Calculated properties

* α-cristobalite SiO2(101) with 4.9 single silanols per nm², ordered monolayer of the silanetriol C2H8O3Si (O-H* + R-Si(OH)3 → O-Si(OH)2R* + H2O, R = ethyl), 2.45 molecules per nm², 1 per cell: optB88-vdW on rev-vdW-DF2 geometries (remark: not checked against measurements; the silanes aren't cross-linked) energy change per molecule on reaction of the gas with the uncoated surface (negative if energy is released) -1.10 eV
* breakdown of CHCC(O)CHCCC already adsorbed on iridium (211) into CHCC(O)CHC* and C2*: rev-vdW-DF2 C–C separation in the transition state of the bond undergoing scission 2.03 Å, modulus of the imaginary harmonic frequency of the transition structure on a rigid slab 466 cm^-1, Q_ads^TS (Bader, net) -1.21 e, zero-point energy correction to the forward activation energy -0.10 eV
* isolated slab with 6 metal-atom layers built from bulk ferroelectric Pca21 Hf0.5Zr0.5O2 in the (001) orientation, polar axis c, Hf and Zr in alternate planes, 1×2 cell, with 3 × (F⁻ added on the positive face and O replaced by F on the negative face) per 53 Å² cell: r²SCAN+rVV10 (remark: not checked against measurements; it may have no barrier to the lower form; only metastable; the k-mesh can miss a band edge) E_vac − E_CBM(bulk) at the positive polar face 3.09 eV, electron affinity from the bulk CBM at the negative polar surface 3.24 eV
* amorphous Si3N4 with 4.3 NH2 and 4.3 NH per nm², reaction Ru(tmm)(CO)3 → Ru(tmm)(CO)2* + CO (Ru(tmm)(CO)3 = tricarbonyl(trimethylenemethane)ruthenium) at a full inhibitor layer of HCOOH (bound by HCOOH + NH2* → CHO2* + NH3; 4.3 per nm²), 1.16 nm² cell, gas at 10 Pa: transition-state theory on rev-vdW-DF2//r²SCAN+rVV10 (remark: not checked against measurements; an unconfirmed saddle; its edge-sharing tetrahedra may be unusually reactive; one patch of a glass that a learned potential made; the slab has a lower form; with estimated vibrations) Arrhenius activation energy for reaction from the adsorbed state (250 °C) 1.72 eV, base-10 logarithm of the unimolecular rate constant from the adsorbed state in s⁻¹ at 250 °C -3.2, decadic logarithm of the reverse reaction rate constant, k in s⁻¹, at 250 °C 7.5, log10 of the reaction probability per impingement at T = 250 °C -16.6
* silicon (Si), Mg at an interstitial site (Mg_i), charge +2: DFT (PBEsol) magnesium–silicon distance for the 4 closest silicon neighbors 2.50 Å, spring constant along the Mg–Si axis for each of the 4 nearest Si atoms 5.0 eV/Å², d(Mg–Si) for the 5th–10th nearest Si atoms 2.77 Å, radial spring constant between magnesium and the 5th to 10th closest silicon atoms 2.1 eV/Å²
* cleavage of the Si–N bond of Si(OH)2-NH in cyclic Si(OH)2NH(SiH2NH)2, a cluster model for silicon nitride, by aqueous HF2⁻, 3 further explicit waters, etchant at 1 mol/L, an alternative to the lowest path found, associative path: ωB97M-V/SMD//B3LYP-D4 (remark: this method missed its lab check; ωB97M-V's Si-N barriers are far below those from measured etch rates) overall free-energy barrier ΔG‡ (25 °C, largest climb from the reactants or any earlier minimum) 59.8 kJ/mol
* gaseous Ir(NMe2)3⁺, cation of: tris(dimethylamido)iridium: ωB97M-V//ωB97X-D3(BJ) 2S+1 (ground state) 2
* SiH4 adsorbed on Si0.5Ge0.5(100)-(2×1), with one Cl on each dimer atom, coverage 0.82 per nm², intact: RPA+rSE@PBEsol//r²SCAN+rVV10 (remark: not checked against measurements; one random arrangement of the alloy) ΔE_ads (negative means binding) -0.14 eV
* Co at the Σ13 (31-40)[0001] STGB in hcp Ru, substituting for Ru 0.6 Å from the boundary plane, one solute atom per 0.83 nm²: r2SCAN meta-GGA (remark: this method missed its lab check) solute binding energy relative to a substitutional site in bulk Ru, negative if bound -0.63 eV
* heavily gallium-doped germanium (Fd-3m, 3.12% of sites substituted, 1.4×10²¹ cm⁻³), periodic array of neutral dopants, at the undoped r2SCAN lattice, no spin-orbit coupling, conduction band edge taken at L: TASK on r²SCAN geometries (remark: not checked against measurements) hole–dopant scattering potential (rms matrix element × cell volume) for states 0.78 Å⁻¹ apart and 0.40 eV from the band edge 79 eV Å³
* Ia-3 In2O3 containing 1.9×10²¹ Cl atoms/cm³ in place of 4.17% of the O atoms, periodic array of neutral dopants, at the undoped r2SCAN lattice, no spin-orbit coupling: HSE06 on r²SCAN geometries (remark: this method missed its lab check) calculated shift in band-gap energy when the undoped host is given as many electrons, balanced by a uniform positive background charge -0.203 eV, absorption-edge blueshift for the pristine host with as many added electrons and a uniform compensating background 1.597 eV, m*_opt (undoped host + jellium, same electron concentration) 0.428 m₀, unscreened Drude plasma energy with the dopants replaced by jellium at the same free-electron density 2.48 eV
* H-terminated 4H-SiC(0001) (except at the reaction site), reaction CH3* + H* → CH4(g) (recombinative desorption) at two neighbouring top atoms (Si-CH3 and Si-H), 0.98 nm² cell: transition-state theory on HSE06-D3(BJ)//r²SCAN+rVV10 (remark: r2SCAN+rVV10 missed its lab check on barriers; a spin crossing wasn't calculated) log_10 of the elementary rate constant k in s⁻¹ for passage over the barrier at T = 1100 °C 1.1, log_10 of the elementary rate constant k in s⁻¹ for passage over the barrier at T = 1350 °C 3.0, log_10 of the elementary rate constant k in s⁻¹ for passage over the barrier at T = 1600 °C 4.5
* hydroxylated MgO(111), with 13.1 bridging OH per nm², band of the O-H stretch of weakly hydrogen-bonded OH bonded to three Mg (one mode per cell) at the reacting site after the step O-H* + MoO2Cl2 → O-MoO2Cl* + HCl, 0.9 nm² cell: DFT (PBEsol) (remark: not checked against measurements; the product may have lower forms) infrared intensity I⊥ (per cell, field perpendicular to the surface plane) 99 km/mol
* the gas-phase dissociative electron attachment e⁻ + SiH(NMe2)3 → SiH(NMe2)2⁻ + NMe2: ωB97M-V//ωB97X-D3(BJ) (remark: not checked against measurements) thermochemical threshold at 0 K 3.08 eV
* a-InGaZnO (In:Ga:Zn = 2:1:2), O atom (neighbours Ga at 1.85 Å (which has 4 O), Zn at 1.91 Å (4 O), Zn at 2.05 Å (5 O), Zn at 2.08 Å (5 O)), defect-free, quenched sample 3, 1 eV broadening, energy scale calibrated to ZnO's measured peak: r²SCAN with half a core hole (remark: not checked against measurements; a learned potential made the glass) O K-edge absorption intensity at the top of peak 1 of 2 (as a cross section) 1.46 Mb, σ_abs at O K-edge peak 2 of 2 0.67 Mb
* monoclinic hafnium oxide, C-H pair (C_O–H_i), on the O site with 4 Hf neighbours at a mean 2.20 Å, net spin 1 μB at charge 0 and 0 μB at charge -1, in a metastable form at charge 0: HSE06 hybrid DFT (remark: one charge is never the lowest (negative U); such values missed their lab check) Franck–Condon shift dFC in charge state 0, from the geometry of charge state -1 1.03 eV, mean number of phonons emitted (Huang–Rhys factor) on relaxing in charge state 0 from the charge -1 geometry 27, ħω_eff, charge state q = 0, along the 0/-1 configuration coordinate 32 meV, Franck–Condon shift dFC in charge state -1, from the geometry of charge state 0 1.07 eV, mean number of phonons emitted (Huang–Rhys factor) on relaxing in charge state -1 from the charge 0 geometry 27, ħω_eff, charge state q = -1, along the 0/-1 configuration coordinate 34 meV